Simulation summary

The reaction H* + H* → H2(g) (recombinative desorption) at two neighbouring rebonded atoms at a step's foot (Ge-H and Ge-H) on 2×1-reconstructed Si(001) with rebonded SB steps, otherwise Cl-terminated (4.73 nm² cell) was studied in RPBE//r2SCAN+rVV10 (remark: r2SCAN+rVV10 missed its lab check on barriers; a state with two lone dangling bonds may have a lower, spin-polarized form), where its reaction barrier equals 1.37 eV, its reverse activation energy from the adsorbed products equals -0.01 eV and its E$_a$,overall incl. desorption (largest energy increase from any state to a later one) equals 1.38 eV. gaseous SSF (name: fluorosulfidosulfur) was studied in ωB97M-V//ωB97X-D3(BJ) (remark: not checked against measurements), where its ionization energy (adiabatic) equals 9.18 eV. the gas-phase dissociative ionization e⁻ + Zr(OMe) → Zr⁺ + OCH3 + 2 e⁻ was studied in B2GP-PLYP-D3(BJ)//ωB97X-D3(BJ) (remark: not checked against measurements; spin-contaminated; an atom's spin-orbit lowering may be too small), where its thermochemical threshold at 0 K equals 11.35 eV. wurtzite AlN containing 16.7 at.% indium relative to total cations ((0001) film at 0% biaxial strain, one quasi-random Al40In8N48 cell, uniform polarization reversal through the layered hexagonal structure) was studied in HSE06 on r2SCAN+rVV10 geometries (remark: not checked against measurements), where its polarization reversal barrier equals 503.7 meV per formula unit. Within PBEsol + dilute-defect thermodynamics, antisite Pd on the Al sublattice in Pd$_2$Al$_3$ (P$\bar{3}$m1, #164) (the 1a Al site) (remark: not checked against measurements) is found to have a low-T effective defect formation energy, E$_f$^eff, for the on-stoichiometry crystal of 2.86 eV. F interstitial defect in amorphous InGaZnO$_4$, cooling rate = 270 K/ps (at a site where it rests at charge -1 as a fluoride ion, with F bonded to Zn at 2.02 Å, Zn at 2.16 Å, In at 2.22 Å, Fermi level at the conduction band minimum, against ½F2) was studied in r2SCAN (remark: a learned potential made the glass; not checked against measurements; one site in one model), where its formation energy at charge -1 equals -3.10 eV. an isolated pair of neutral Ir and Pb atoms (lowest electronic state found, relative to the separate atoms) was studied in scalar-relativistic CCSD(T) (remark: not checked against measurements), where its energy relative to the separated atoms at R = 0.45 Å equals 8223.3 eV, its energy relative to the separated atoms at R = 1 Å equals 377.0 eV and its energy relative to the separated atoms at R = 1.1 Å equals 241.9 eV. Within PBEsol, Cr on Co's site in fluorite-type CoSi2 (Fm-3m) (remark: not checked against measurements) is found to have a relaxation volume ΔV$_{rel}$ of 5.0 Å^3, a m$_{loc}$ (solute) of 0.0 Bohr magnetons, a defect-induced change in total magnetic moment of 0.0 Bohr magnetons, a minimum dE_f/dε over defect orientations for biaxial tensile strain in the (001) plane of -154 meV/%, an upper bound over defect orientations of the formation energy change per unit tensile biaxial strain in the (001) plane of 7 meV/% and a lowest slope of formation energy vs. tensile strain among defect orientations, uniaxial stress along [100] of -48 meV/%. As in an interstitial position in ScAl$_7$N$_8$ (Cm, #8) (an ordered alloy) was studied in DD-RSH-CAM (remark: a lower state may be missing; this method missed its lab check on levels), where its PL FWHM (300 K, electron capture, initial charge +1) equals 0.61 eV. a Si dangling bond with back-bonds to two Si and one Ge near the interface between the HfO$_2$/SiO$_2$ bilayer and Si$_{0.5}$Ge$_{0.5}$(001) pseudomorphic to Si (0.6 Å into the Si0.5Ge0.5 from interface 1, the upper (001) face of Si0.5Ge0.5 against SiO2) was studied in HISS (remark: one site in one model; the same calculation in HSE06 failed its lab check on Si and SiC), where its U_eff (q = 0) equals 0.83 eV. The reaction HfCp(NMe2)3 → C11H22HfN3* + H* (by C-H scission; HfCp(NMe2)3 = (cyclopentadienyl)tris(dimethylamido)hafnium) at a full inhibitor layer of HCOOH (bound by HCOOH → CHO2* + ½ H2; 7.4 per nm²), less one molecule per cell, on bare tungsten(110) (1.48 nm² cell, gas at 10 Pa) was studied in transition-state theory on optB88-vdW//r2SCAN+rVV10 (remark: not checked against measurements; a product has no bond to the surface, and might desorb; assumes that the H is carried off; with estimated vibrations), where its lg(r$_{net}$ / s⁻¹) per site, competing pathways excluded, T = 150 °C equals -4.4, its lg(r$_{net}$ / s⁻¹) per site, competing pathways excluded, T = 250 °C equals -5.0 and its lg(r$_{net}$ / s⁻¹) per site, competing pathways excluded, T = 350 °C equals -5.3. Within PBE0-D3(BJ)/SMD//B3LYP-D4 with no outer waters, the aqueous conversion of [Ni(C6H4O2)(H2O)4] (octahedral, triplet, ligand bound by 2 phenolic O) to [Ni(C6H5O2)(OH)(H2O)4] (octahedral, triplet, ligand bound by 1 phenolic O, protonated at phenolic O) (balanced by liquid water; ligand, in any protonation state: catecholate) (remark: not checked against measurements; a structure keeps a stray imaginary mode) is found to have a standard Gibbs energy change at 25 °C of 29.4 kJ/mol.